## TaNbCN in Pm
PBEsol results
a: 5.147 angstrom
b-axis lattice constant: 2.851 angstrom
c-axis lattice parameter: 5.963 angstrom
lattice angle β of the conventional cell: 90.01 deg